An In atom (bonded to 6 O; 3.44 Å from the defect) at interstitial H (charge -1; as H on metal; nearest metals In at 1.7 Å, Zn at 1.8 Å, In at 2.1 Å, In at 3.3 Å and In at 3.4 Å) in amorphous In-Zn-O with In:Zn = 2:1 was studied in LAK on r2SCAN geometries (remark: such values missed their lab check, which had only other elements; a learned potential made the glass; usually not the lowest form at this charge), where its ¹¹⁵In quadrupole coupling C_Q (eQV_zz/h) equals 136 MHz.